Calculated properties

## gaseous Se(NH2)(NHtBu), name: amido(tert-butylamido)selenium
binary-encounter-Bethe (BEB) theory on Hartree-Fock orbitals with an ωB97M-V threshold results
remark: this method missed its lab check
peak total electron-impact ionisation cross-section: 19.1 Å²

## gaseous Hf(NMe2)4, name: tetrakis(dimethylamido)hafnium (TDMAH)
binary-encounter-Bethe (BEB) theory on G0W0 levels//ωB97X-D3(BJ) results
remark: not checked against measurements
peak total electron-impact ionisation cross-section: 40.8 Å²
electron energy at the ionization cross section maximum: 72 eV

## gaseous MnI(CO)5, name: pentacarbonyliodomanganese
binary-encounter-Bethe (BEB) theory on G0W0 levels//ωB97X-D3(BJ) results
remark: not checked against measurements
peak total electron-impact ionisation cross-section: 23.4 Å²
electron energy at the ionization cross section maximum: 86 eV

## gaseous Ga(acac)3, name: tris(acetylacetonato)gallium
binary-encounter-Bethe (BEB) theory on G0W0 levels//ωB97X-D3(BJ) results
remark: this method missed its lab check
peak total electron-impact ionisation cross-section: 51.4 Å²

## gaseous Ge(O)Me, name: methyloxogermanium
binary-encounter-Bethe (BEB) theory on G0W0 levels//ωB97X-D3(BJ) results
remark: this method missed its lab check
peak total electron-impact ionisation cross-section: 8.41 Å²

## gaseous AlH3(thf), name: trihydrido(tetrahydrofuran)aluminium
binary-encounter-Bethe (BEB) theory on Hartree-Fock orbitals with an ωB97M-V threshold results
remark: this method missed its lab check
peak total electron-impact ionisation cross-section: 15.1 Å²

## gaseous SiMeEt, name: ethyl(methyl)silicon
binary-encounter-Bethe (BEB) theory on Hartree-Fock orbitals with an ωB97M-V threshold results
remark: this method missed its lab check
peak total electron-impact ionisation cross-section: 12.4 Å²

## gaseous Ir(acac)(CO)2, name: (acetylacetonato)dicarbonyliridium
binary-encounter-Bethe (BEB) theory on G0W0 levels//ωB97X-D3(BJ) results
remark: not checked against measurements
peak total electron-impact ionisation cross-section: 28.4 Å²
electron energy at the ionization cross section maximum: 81 eV

## gaseous BBr3(SMe2), name: tribromo(dimethyl sulfide)boron
binary-encounter-Bethe (BEB) theory on G0W0 levels//ωB97X-D3(BJ) results
remark: this method missed its lab check
peak total electron-impact ionisation cross-section: 25.3 Å²

## gaseous SiMe2(vinyl), name: dimethyl(vinyl)silicon
binary-encounter-Bethe (BEB) theory on G0W0 levels//ωB97X-D3(BJ) results
remark: this method missed its lab check
peak total electron-impact ionisation cross-section: 15.7 Å²

## gaseous SnH3, name: tin trihydride
binary-encounter-Bethe (BEB) theory on G0W0 levels//ωB97X-D3(BJ) results
remark: this method missed its lab check
peak total electron-impact ionisation cross-section: 5.97 Å²

## gaseous GaCl(OH)2, name: chlorodihydroxogallium
binary-encounter-Bethe (BEB) theory on G0W0 levels//ωB97X-D3(BJ) results
remark: this method missed its lab check
peak total electron-impact ionisation cross-section: 9.75 Å²

## gaseous SiMe3(OtBu), name: (tert-butoxy)trimethylsilane
binary-encounter-Bethe (BEB) theory on G0W0 levels//ωB97X-D3(BJ) results
remark: this method missed its lab check
peak total electron-impact ionisation cross-section: 26.3 Å²

## gaseous SeF5, name: selenium pentafluoride
binary-encounter-Bethe (BEB) theory on Hartree-Fock orbitals with an ωB97M-V threshold results
remark: this method missed its lab check
peak total electron-impact ionisation cross-section: 7.20 Å²

## gaseous P2, name: diphosphorus
binary-encounter-Bethe (BEB) theory on G0W0 levels//ωB97X-D3(BJ) results
remark: this method missed its lab check
peak total electron-impact ionisation cross-section: 7.75 Å²

## gaseous BBr2(SH), name: dibromo(sulfanyl)borane
binary-encounter-Bethe (BEB) theory on G0W0 levels//ωB97X-D3(BJ) results
remark: this method missed its lab check
peak total electron-impact ionisation cross-section: 14.2 Å²